DFT results

- an isolated pair of neutral Cl and Rh atoms, lowest electronic state found, relative to the separate atoms: scalar-relativistic Hartree-Fock (remark: not checked against measurements) potential energy of interaction with the atoms 0.25 Å apart 8201.2 eV, potential energy of interaction with the atoms 0.3 Å apart 5442.2 eV, potential energy of interaction with the atoms 0.35 Å apart 3781.2 eV, potential energy of interaction with the atoms 0.4 Å apart 2632.2 eV, potential energy of interaction with the atoms 0.45 Å apart 1883.5 eV, potential energy of interaction with the atoms 0.5 Å apart 1386.0 eV
- bond scission of adsorbed Zn(C2H5)Cl that gives Zn(C2H5)* and Cl* on iridium (111): rev-vdW-DF2 (remark: this method puts whole depositions too far uphill; a bond is so stretched that an adsorbate may be little more than its pieces) reaction energy for separately adsorbed reactants and products -0.22 eV
- the reaction RhCp(CO)2* + H* → Rh(CO)2* + CpH* on Rh(211): harmonic transition-state theory on r2SCAN+rVV10//rev-vdW-DF2 (remark: the same calculation in rev-vdW-DF2 missed its lab check on barriers; a bond is so stretched that an adsorbate may be little more than its pieces; the saddle is only one stage's, and another may be higher; DFT didn't follow the whole path; the slab's lower magnetic state isn't used) log10 of the forward rate coefficient in s⁻¹ per surface site at 200 °C, for unit coverages of the reactants 2.9, log10 of the forward rate coefficient in s⁻¹ per surface site at 300 °C, for unit coverages of the reactants 4.6, log10 of the forward rate coefficient in s⁻¹ per surface site at 400 °C, for unit coverages of the reactants 5.9
- Ni2CaP2 [I4/mmm]: LAK (remark: not checked against measurements) total Fermi surface area, summed over both spins 24.9 Å⁻², mean Fermi velocity vF 5.42 ×10⁵ m/s, DOS at EF 0.410 states/(eV atom)
- appearance of I⁺ from gaseous BH2I under electron impact (co-products: BH2 + 2 e⁻): r2SCAN-D4//ωB97X-D3(BJ) (remark: not checked against measurements) minimum energy thermochemically required for the reaction at 0 K 14.02 eV
- amorphous HfO2 with 6.7 OH per nm², S atom (bonded to 2 H, and to Hf of the surface) of intact adsorbed H2S, coverage 0.84 per nm²: PBEsol ΔSCF on r2SCAN+rVV10 geometries (remark: not checked against measurements; one small patch, and a learned potential made the glass) ΔBE(S 2p3/2) vs. gas-phase H2S (reference S bonded to 2 H) -1.54 eV
- GaAs (F-43m) with Te on 1.56% of the As sites (3.4×10²⁰ cm⁻³), periodic array of neutral dopants, at the undoped r2SCAN lattice, no spin-orbit coupling: r2SCAN meta-GGA (remark: not checked against measurements) ΔE_VBM (doped minus undoped, host cores aligned) -0.027 eV, remaining spectral weight at the top of the valence band 99 %, proportion of the VBM wavefunction residing on Te 1.2 %, doping-induced conduction band edge shift (aligned at the host cores) -0.014 eV, CBM spectral weight 99 %, atom-projected weight of Te at the conduction band edge EC 0.4 %
- am-Ga2O3, Ga atom (with a share of the trapped electrons; neighbours O at 1.85, 1.92 and 1.97 Å; nearest metal Ga at 2.41 Å; 2.47 Å from the defect) at interstitial H (charge -1; as a hydroxyl; nearest metals Ga at 2.4 Å, Ga at 2.5 Å, Ga at 2.5 Å, Ga at 2.6 Å and Ga at 2.9 Å): LAK on r2SCAN geometries (remark: such values missed their lab check; a learned potential made the glass; metals trap two of the electrons, and in HSE06 such forms are almost never as stable as charge +1) ⁷¹Ga quadrupolar coupling constant C_Q -31.7 MHz, ηQ 0.68
- a-InGaZnO4 obtained at a quenching rate of 3 K ps⁻¹, Ga atom (bonded to 4 O; 3.86 Å from the defect) at an O vacancy holding one H (charge -1; as H on metal; the missing O was bonded to 1 In, 1 Ga and 2 Zn; nearest metals Ga at 1.2 Å, Ga at 1.7 Å, Ga at 2.8 Å, Zn at 3.0 Å and In at 3.3 Å): r2SCAN meta-GGA (remark: not checked against measurements; a learned potential made the glass; it may ionize in a larger cell; metals trap two of the electrons, and in HSE06 such forms are almost never as stable as charge +1; without the cell's charged background, about 0.2 eV higher per unit of positive charge; with the core hole its sign may differ) initial-state Ga 1s binding energy relative to the average for gallium in the defect-free film -0.19 eV, initial-state ΔBE(Ga 1s) vs. the same atom without the defect 0.11 eV
- polar orthorhombic (Pca21) Hf0.5Zr0.5O2 with Al on 12.5% of the cation sites and W on 6.25% of the cation sites, stress-free, one quasi-random Hf13Zr13Al4W2O64 cell, single domain, axis 1 the long one and 3 along the polarization as counted from fluorite: DFT (PBEsol) (remark: not checked against measurements; uncertain, as one strain is very soft) piezo coefficient d33 -4.1 pm/V, piezo coefficient d31 -15.5 pm/V, piezo coefficient d32 -3.5 pm/V, piezo coefficient d15 -17.8 pm/V, piezo coefficient d24 9.2 pm/V
- polar orthorhombic (Pca21) ZrO2 with Sc on 6.25% of the cation sites and compensating vacancies on 1.56% of the O sites, (001) film at -1% biaxial strain, one quasi-random Zr30Sc2O63 cell, single domain, axis 1 the long one and 3 along the polarization as counted from fluorite: DFT-LDA (remark: not checked against measurements) piezoelectric tensor element e33 -1.28 C/m2, piezoelectric tensor element e31 -0.49 C/m2, piezoelectric tensor element e32 -1.63 C/m2, piezoelectric tensor element e15 -0.03 C/m2, piezoelectric tensor element e24 0.86 C/m2
- gas-phase dissociative electron attachment e⁻ + RuCpEt(CO) → RuCp(CO)⁻ + C2H5: B2GP-PLYP-D3(BJ)//ωB97X-D3(BJ) (remark: not checked against measurements) minimum energy thermochemically required for the reaction at 0 K 1.79 eV
- gaseous Y(diglyme)(hfac)3, from the crystal with space group Pna21, 4 formula units per primitive cell, hypothetical packing copied from the Tb analogue: rev-vdW-DF2 μ 8.33 D, average yttrium–oxygen bond length 2.411 Å
- O vacancy with added N near the interface of orthorhombic Hf0.5Zr0.5O2(100) on amorphous SiO2, within orthorhombic-phase Hf0.5Zr0.5O2 at a distance of 0.3 Å from interface 1: HISS (remark: one site in one model; shallow levels aren't counted; the passivant doesn't stay bonded at the defect; includes a wider rearrangement of the stack) stable charge state with the Fermi level at the VBM of orthorhombic Hf0.5Zr0.5O2 4 e, favoured charge state with the Fermi level at the conduction band edge of orthorhombic Hf0.5Zr0.5O2 -1 e
- H abstraction from adsorbed AlH2(N(CH3)3), giving AlH(N(CH3)3)* + H*, on W(110): harmonic transition-state theory on rev-vdW-DF2 (remark: this method missed its lab check on barriers) log10 of the rate constant of the forward reaction in s⁻¹ at 200 °C 12.5, log10 of the rate constant of the forward reaction in s⁻¹ at 300 °C 12.7, log10 of the rate constant of the forward reaction in s⁻¹ at 400 °C 12.8, log10(k_rev/s⁻¹) at 300 °C, per site at unit coverages 10.8
- non-crystalline SiOCN with 11 atom % H (represented by Si40O40N18C10H14), one Ar atom, one amorphous cell, at its Si7N2O5 ring bottleneck, nearest atom 1.81 Å from the center in the gas-free matrix, minimum penetrant–matrix distance Ar–O 2.50 Å: PBE0-D3(BJ) on r2SCAN+rVV10 geometries (remark: not checked against measurements; the glass is a bond-switching model) percolation barrier for permeation through the glass, measured from the free gas 2.65 eV, bottleneck energy of the easiest diffusion path through the glass, relative to the most stable site 2.93 eV
- clean RuAl(110) slab, surface Ru atom (bonded to 6 Al and 4 Ru, and to 2 C of the adsorbate; 0.2 Å above the adsorbate-free surface's top heavy atom; one of 2 alike) beside intact adsorbed aniline, areal coverage of 1.00 per square nanometer: PBEsol ΔSCF on r2SCAN+rVV10 geometries (remark: its lab check passed, but had no case like this) Ru 3d5/2 relative binding energy (substrate line set to zero) 0.21 eV
- an isolated pair of neutral O and Cu atoms, lowest electronic state found, the interaction energy over the bare nuclei's repulsion: scalar-relativistic r2SCAN (remark: not checked against measurements) interatomic screening function at 0.9 Å separation 0.0120, interatomic screening function at 1 Å separation 0.00747, interatomic screening function at 1.1 Å separation 0.00419, interatomic screening function at 1.2 Å separation 0.00189, interatomic screening function at 1.3 Å separation 0.000354, interatomic screening function at 1.4 Å separation -0.000625
- gas-phase reaction VO(OiPr)3 + HF → VOF(OiPr)2 + iPrOH: PBE0-D3(BJ) (remark: not checked against measurements) molar enthalpy of reaction, Δ_rH_m, at 298 K -18.3 kJ mol⁻¹, reaction entropy at a temperature of 298 K and a pressure of 1 bar 66 J/(mol K)
- a free-standing (001) film of 6 cation layers cut from polar orthorhombic (Pca21) Hf0.5Zr0.5O2, polar axis c, Hf and Zr in alternate planes, with 1 × (O²⁻ added on the positive face and O²⁻ taken off on the negative face) per 26 Å² cell, faces named by its polarization as cut: r2SCAN+rVV10 (remark: not checked against measurements) energy of the parent bulk crystal relative to the bulk monoclinic (P21/c) phase 39.3 meV per cation
- added carbon atom in amorphous WSi2, mean over cells, at the highest saddle of the easiest endless path: r2SCAN meta-GGA (remark: a learned potential made the glass) distance from C to the nearest host atom 1.88 Å, coordination number of C 4.3
- interfacial Ti in the Mo(110)/Ta-TaN(0001) coincidence interface (Ta-terminated TaN, WC structure type), solute at the most compressed of the Mo sites, 1.05 nm² of interface per solute, matching 15:14 surface unit cells, rotated 0.4°, TaN at 1.4% and -0.7% strain: r2SCAN meta-GGA (remark: not checked against measurements; an idealized interface, with no sites tried inside the TaN) segregation energy relative to a substitutional site in bulk Mo (negative = favorable segregation) 0.12 eV
- clean Ru(0001) surface, tetrakis(tert-butoxo)hafnium adsorbed on a full inhibitor layer of 3-hexyne (bound by hexyne → C6H9* + ½ H2; 3.2 per nm²), less one molecule per cell,, 1.57 nm² supercell: transition-state theory on optB88-vdW//r2SCAN+rVV10 (remark: not checked against measurements; with estimated vibrations) log10(k_des/s⁻¹) for molecular desorption at 150 °C 8.8, log10(k_des/s⁻¹) for molecular desorption at 250 °C 11.1, log10(k_des/s⁻¹) for molecular desorption at 350 °C 12.6
- CsC8 (caesium graphite) [P6/mmm], r2SCAN-relaxed structure: r2SCAN + spin-orbit coupling + Boltzmann transport with a constant mean free path (remark: the same calculation in r2SCAN missed its lab check; so anisotropic that a polycrystal's value can lie far from the mean) Hall carrier density at 295 K from the absolute value of the average Hall coefficient 1.22 ×10²² cm⁻³, Hall mobility per nm of mean free path at 295 K 2.31 cm²/(V s)